First-principles data

compound; symmetry; system; method; result
LuNi4In; F-43m, No. 216; -; DFT-PBEsol; atomic volume 13.6 Å³ per atom
RhPt4Au4; I4/mmm, No. 139; -; DFT-PBEsol; "S-wave velocity of the polycrystalline material 1.645 km/s; elastic Debye temperature θ_D 221.2 K"
RuRhPtAl3; Amm2; +1.5% biaxial strain in the (001) plane; TM; density of states N(E) averaged over approximately E_F ± 0.2 eV 0.229 states/eV per atom
AlB2N2P; I-4m2, No. 119; -; PET-OMAD-S+D3(BJ) (machine-learned potential); bulk modulus B 210 GPa